compound & symmetry & system & theory & remark & result \\
\hline
m-HfO$_2$(-111) surface without adsorbates & - & band of the symmetric C-H stretch of CH3 bonded to Si (the lower in wavenumber of 2 such; one mode per cell) at the reacting site after the step SiMe2(NMe2)2 → SiMe2(NMe2)* + NMe2*, in-plane cell area of 1.3 nm² & PBEsol & such values missed their lab check in r2SCAN+rVV10; the product may have lower forms & harmonic normal-mode frequency 2850 cm⁻¹ \\
ScAl & Pm-3m & free-standing [110] nanowire (d = 0.64 nm), modeled as a periodic Al$_4$Sc$_4$ cell of 8 atoms & r2SCAN & magnetic here, unlike the bulk, perhaps spuriously; another spin state competes & electronic density of states at the Fermi energy, N(E$_F$) 0.626 states/(eV atom) \\
Zn on Hf's site near the interface of amorphous HfO2 on amorphous In3GaZn2O8 & - & 0.1 Å into the amorphous In3GaZn2O8 from interface 1, at a site bonded to 6 O & HSE06 & one site in one model; this method missed its lab check & isotropic O-17 hyperfine coupling constant of the atom with the largest spin density, charge state -1 -61.3 MHz \\
step in which adsorbed CHCHCCHCH and adsorbed O react to give adsorbed CHCHCCHC and adsorbed OH on Ir(100) & - & - & optB88-vdW//rev-vdW-DF2 & the same calculation in rev-vdW-DF2 missed its lab check; a lower minimum lies just before the saddle & activation energy E$_a$ (reference: reactants adsorbed separately) 0.71 eV \\
GaN (gallium nitride) & - & Ca incorporated on the Ga sublattice paired with S incorporated on the N sublattice (Ca$_\text{Ga}$–S$_\text{N}$), charge 0, C3v symmetry, local vibrational mode: the 2nd highest of 2, mainly a stretch of Ga-S, degenerate, in a phonon gap & PBEsol at r2SCAN's lattice & its lab check passed, but had no case like this & mode frequency (harmonic) 399 cm⁻¹ \\
m-zirconia & - & Ga incorporated on the Zr sublattice paired with Ta incorporated on the Zr sublattice (Ga$_\text{Zr}$–Ta$_\text{Zr}$), charge +1, spin 1/2, about C1 symmetry, nucleus: Ta with 7 O at 1.95 to 2.26 Å, part of the defect, 4.1 Å from the atom with the most spin & r2SCAN on HSE06 geometries & transition-metal guests' couplings missed their lab check; a lower, rearranged state exists; the isotropic part lacks core polarization; in a test radical the isotropic part was over 25% off the all-electron value & anisotropic hf constant b(¹⁸¹Ta) (defined by A∥ = a + 2b) 0.26 MHz \\
α-cristobalite SiO$_2$(101) at a hydroxyl coverage of 4.9 nm⁻² (one OH per silanol Si) & - & reaction Si-O-H* + Ti(OMe)4 → Si-O-Ti(OMe)3* + MeOH (next cycle's ligand exchange; following O-H* + SiCl4 → O-SiCl3* + HCl and then O-SiCl3* + H2O → O-SiCl2(OH)* + HCl and then O-SiCl2(OH)* + H2O → O-SiCl(OH)2* + HCl and then O-SiCl(OH)2* + H2O → O-Si(OH)3* + HCl; the grafted Si is bonded to one O of the surface), in-plane supercell area of 1.63 nm² & HSE06-D3(BJ)//r2SCAN+rVV10 with a ωB97M-V cluster correction & not checked against measurements & E(pre-reaction complex) − E(surface) − E(gas-phase reactant) -1.19 eV; ΔE$_{rxn}$ (separated reactants → separated products) -0.69 eV; net energy change for adsorption plus surface reaction, starting from separated reactants and excluding product desorption -1.44 eV; energy required to desorb the gaseous product 0.75 eV \\
zinc-blende ZnS & - & Zn monovacancy paired with the H interstitial (V$_\text{Zn}$–H$_\text{i}$), charge -1, atom: S with 1 H at 1.36 Å and 3 Zn at 2.38 to 2.39 Å, 1.4 Å from the defect & PBEsol ΔSCF on r2SCAN geometries & such values missed their lab check, which had only other elements & S 2p BE shift vs. pristine crystal 0.64 eV \\
V_O near the HfSiO$_4$/Si(001) interface & - & in amorphous HfSiO$_4$, 0.8 Å from interface 1 with the upper Si(001) face, site coordinated by 2 Si & r2SCAN & one site in one model; a nearby site is lower; a lower state of another sort isn't counted; a lower structure may be missing; the same calculation in HSE06 missed its lab check & effective correlation energy U_eff at charge state +1 -0.67 eV \\
bare cubic TaN(100), distorted & - & C atom (bonded to N and 5 Ta of the surface) of reacted CF (split into C (on N and Ta) and F (on Ta)), coverage 0.65 per nm² & RPBE ΔSCF on r2SCAN+rVV10 geometries & its lab check passed, but had no case like this; the thin slab distorts; the surface is metastable, as it has a lower form; the slab is probably too thin, so it may be 0.4 eV off; other products may be lower & C 1s binding energy (referenced to the Fermi level, calibrated to one measured line) 284.21 eV \\
amorphous In-Ga-Zn-O (In:Ga:Zn = 1:1:4) & - & O atom (bonded to 1 In and 3 Zn; 3.74 Å from the defect) at interstitial H (charge -1; as a hydroxyl; nearest metals Zn at 2.3 Å, Zn at 2.5 Å, Zn at 2.5 Å, Zn at 2.6 Å and Zn at 2.9 Å) & HSE06 on r2SCAN geometries & such values missed their lab check; a learned potential made the glass; metals trap two of the electrons, and in HSE06 such forms are almost never as stable as charge +1; includes a lasting rearrangement of the glass & NQCC C_Q for ¹⁷O -2.04 MHz \\
InN (indium nitride) & - & K interstitial (K$_\text{i}$) & r2SCAN & - & Bader charge on K for defect charge state q = +1 0.61 e \\
NbB2 & P6/mmm & added Co atom, having taken the site of one B, which it pushed off & r2SCAN & - & Co magnetic moment 0 Bohr magnetons; V$_{rel}$ 16.1 Å^3; closest Co-B contact 1.91 Å \\
dissociation of adsorbed SiIN(CH$_3$)$_2$ into adsorbed SiN(CH$_3$)$_2$ and I on the Si/Ti-terminated Ti$_5$Si$_3$(0001) surface & - & - & harmonic transition-state theory on rev-vdW-DF2 & this method missed its lab check on barriers; the program warned about an electronic state & base-10 logarithm of the forward reaction rate constant in s⁻¹ at 200 °C 2.6; base-10 logarithm of the forward reaction rate constant in s⁻¹ at 300 °C 4.4; base-10 logarithm of the forward reaction rate constant in s⁻¹ at 400 °C 5.6; log10 k$_b$ (s⁻¹ per site, unit coverages) at 300 °C -4.4 \\
gas-phase abstraction Cu(P(CH3)3)(acac) + NH2 → Cu(P(CH2)(CH3)2)(acac) + NH3 & - & acac: acetylacetonate & PBE0-D3(BJ)//ωB97X-D3(BJ) & the same calculation in ωB97M-V missed its lab check on transition metals' reaction enthalpies & H(products) − H(reactants) at 298 K -36.2 kJ mol⁻¹ \\
reaction ZrCp2Cl2* → Zr(cyclo[CCHCHCHCH])CpCl2* + H* on Si-terminated ZrSi2(021) (axes c < a < b) & - & - & rev-vdW-DF2 & this method missed its lab check; the barrier may be far too high, as the path may not begin at the reactant's lowest pose & forward activation barrier from the adsorbed reactant 1.11 eV; E$_{TS}$ − E(gas-phase reactant) 0.01 eV \\
amorphous InGaZnO4 with 6.9 OH per nm² & - & band of the O-H stretch of weakly hydrogen-bonded OH bonded to two Zn (the higher in wavenumber of 2 such; one mode per cell) at the reacting site before the step O-MoO2Cl* + H2O → O-MoO2(OH)* + HCl (earlier: MoO2Cl2 binds at O-H and loses Cl as HCl), 1.2 nm² cell & rev-vdW-DF2 & not checked against measurements; one small patch, and a learned potential made the glass & infrared intensity I$_⊥$ (per cell, field perpendicular to the surface plane) 33 km/mol \\
amorphous InGaO_x (In/Ga = 1/1) & - & O atom (bonded to 2 In and 2 Ga; 2.65 Å from the defect) at interstitial H (charge +1; as a hydroxyl; nearest metals In at 2.5 Å, Ga at 2.5 Å, Ga at 2.7 Å, Ga at 3.1 Å and Ga at 3.1 Å) & r2SCAN & such values missed their lab check; a learned potential made the glass; includes a lasting rearrangement of the glass; the sign means little, as η is near 1 & NQCC C_Q for ¹⁷O -2.85 MHz; quadrupolar asymmetry parameter η$_Q$ 0.97 \\
Σ5 (210)[001] symmetric tilt GB in CsCl-type RuAl with Mn on Ru sites & - & boundary loaded with 0.84 solute atoms per nm² & r2SCAN + Landauer transport & this method missed its lab check on pure metals' clean boundaries; what a magnetic solute adds depends strongly on the functional; may not be converged & spin-up specific resistance 4.01 fΩ m²; specific resistance for spin-down electrons 3.97 fΩ m² \\
theta-alumina & - & N incorporated on the O sublattice paired with Si incorporated on the Al sublattice (N$_\text{O}$–Si$_\text{Al}$), charge +1, spin 1/2, on the Al site with 4 O at a mean 1.77 Å and the O site with 3 Al at a mean 1.79 Å, about C1 symmetry, nucleus: N with 1 Si at 1.72 Å and 2 Al at 1.86 to 1.97 Å, part of the defect and with the most spin & DD-PBE0 on HSE06 geometries & - & ¹⁴N isotropic hyperfine coupling constant 29.1 MHz; ¹⁴N anisotropic hyperfine constant b (A∥ = a + 2b) 40.5 MHz; quadrupolar coupling constant C$_Q$ for nitrogen-14 5.10 MHz; local spin population from Voronoi analysis 0.849 electrons \\
clean NiSi(010) surface (indexed in Pnma with b as the shortest axis) & - & surface Si atom (bonded to 4 Ni and Si, and to Co of the adsorbate; 0.1 Å above the adsorbate-free surface's top heavy atom; one of 2 alike) beside intact adsorbed CoCp2, adsorbed at an areal density of 0.89/nm² & r2SCAN on r2SCAN+rVV10 geometries & the thin slab distorts; the surface is metastable, as it has a lower form; partly dissociated, with a bond stretched by over 18%; a bond of the surface opens & ground-state q$_{Bader}$(Si) 0.40 e; Bader atomic charge q(Si) in the core-hole final state, hole charge counted -0.41 e \\
the gas-phase reaction Hf(tBu)(OMe)3 → Hf(OMe)3 + tBu & - & - & a collision-limit estimate on r2SCAN-D4//PBE0-D3(BJ) & not checked against measurements & common logarithm of an upper bound on the high-pressure-limit rate constant in s⁻¹ at 200 °C -6.2; common logarithm of an upper bound on the high-pressure-limit rate constant in s⁻¹ at 300 °C -1.5; common logarithm of an upper bound on the high-pressure-limit rate constant in s⁻¹ at 400 °C 1.8 \\
Si(110):H (1 H per top Si) & - & etch step (*Si)(*SiH)2SiF + HF(g) + H2O(g) → (*Si)(*SiH)SiF2 + *SiH2 + H2O(g) (HF breaking the Si-Si chain bond, with H2O as the proton's relay), simulation cell of 1.25 nm² & r2SCAN+rVV10 & its k-points omit Γ, so the gap may be too wide & calculated initial thin-slab band gap including surface states 2.08 eV; calculated gap between the highest occupied and lowest unoccupied levels of the thin slab at the TS, including surface states 1.80 eV; calculated electronic band gap of the thin slab model at the end of the step, including surface states, with any evolved gas removed 2.05 eV \\
gaseous AsH(iPr) & - & name: hydrido(isopropyl)arsenic & binary-encounter-Bethe (BEB) theory on G0W0 levels//ωB97X-D3(BJ) & not checked against measurements & total electron-impact ionization cross section at 70 eV 13.6 Å²; total electron-impact ionization cross section at 100 eV 12.9 Å²; total electron-impact ionization cross section at 200 eV 9.82 Å²; total electron-impact ionization cross section at 500 eV 5.58 Å²; total electron-impact ionization cross section at 1000 eV 3.34 Å² \\
V_O+H complex in a-InGaO with In:Ga = 2:1 & - & Fermi level at the CBM, ½O$_2$ and ½H$_2$ as reference states, averaged over 9 sites with 2 In and 1 Ga as nearest neighbors & HSE06 & a learned potential made the glass; not checked against measurements; some of its traps are shallow in r2SCAN, and may ionise in a larger cell; at some sites another trap is over 1 eV lower & energy of formation for charge state -1 4.88 eV \\
TiSi & Pnma & Rh migration by the vacancy mechanism, on Si's site, paired with a vacancy of Si, axes b < c < a & PBEsol on r2SCAN geometries & the same calculation in r2SCAN missed its lab check; an upper bound & extrinsic diffusion activation energy (fixed vacancy concentration) 1.82 eV \\
gas-phase reaction Hf(CH$_3$O)(OH)$_3$ + H$_2$O → Hf(OH)$_4$ + CH$_3$OH & - & - & transition-state theory with Eckart tunneling on ωB97M-V//ωB97X-D3(BJ) & this method missed its lab check on rates; overstated, as the saddle lies below the reactants & common logarithm of the limiting high-pressure reaction probability per collision at 100 °C -4.4; common logarithm of the limiting high-pressure reaction probability per collision at 200 °C -4.6; common logarithm of the limiting high-pressure reaction probability per collision at 300 °C -4.7; common logarithm of the limiting high-pressure reaction probability per collision at 400 °C -4.7 \\
tungstenite (tungsten disulfide) & P6$_3$/mmc & Nb incorporated on the W sublattice paired with a W monovacancy (Nb$_\text{W}$–V$_\text{W}$), 2H polytype, at the measured lattice, charge -1, atom: Nb with 6 S at 2.40 to 2.47 Å and 1 W at 3.04 Å, part of the defect & PBEsol ΔSCF on r2SCAN geometries & such values missed their lab check, which had only other elements; less sure, as charge may have moved towards the hole & Nb 3d binding energy minus that of niobium substituting for tungsten in charge state -1 0.33 eV \\
product complex of the gas-phase protolysis Rh(EtCp)(CO)2 + CH3OH → Rh(CH3O)(CO)2 + EtCpH & - & singlet; EtCpH: 1-ethylcyclopentadiene & PBE0-D3(BJ)//ωB97X-D3(BJ) & not checked against measurements & 298 K enthalpy referenced to the isolated reactants 71.5 kJ mol⁻¹ \\
outward P diffusion at TaSi$_2$(10-12) (Si-terminated) & - & areal density 1.0 P atoms/nm², from the strongest binding site no more than 2.15 Å below the surface to the strongest one on it & rev-vdW-DF2 & not checked against measurements; a host atom moved far off its site; metastable, as a structure with a displaced host atom lies over 1 eV lower; rough, as the saddle is mainly a motion of other atoms & ZPE(TS) − ZPE(IS) -0.02 eV; attempt frequency at 300 °C 6.3e+12 s⁻¹ \\
rutile titanium dioxide & - & Cu incorporated on the Ti sublattice (Cu$_\text{Ti}$), μ$_{tot}$(q = -2) = 1 μB, μ$_{tot}$(q = -3) = 0 μB & HSE06 & depends on the cell's size; such values missed their lab check & relaxation energy in charge state -2, from the equilibrium geometry of charge state -3 0.75 eV; electron–phonon coupling strength (Huang–Rhys factor) in charge state -2, from the geometry of charge state -3 20; accepting-mode phonon energy ħΩ for charge state -2, along the -2/-3 configuration coordinate 29 meV; relaxation energy in charge state -3, from the equilibrium geometry of charge state -2 0.73 eV; electron–phonon coupling strength (Huang–Rhys factor) in charge state -3, from the geometry of charge state -2 22; accepting-mode phonon energy ħΩ for charge state -3, along the -2/-3 configuration coordinate 25 meV \\
one C atom on free-standing graphene with a divacancy whose 4 rim atoms are replaced by N and O in turn & - & - & r2SCAN+rVV10 & not checked against measurements; roughly relaxed, and needn't be a minimum or a saddle & energy relative to the gas-phase atom at the neck of the widest pore -1.46 eV \\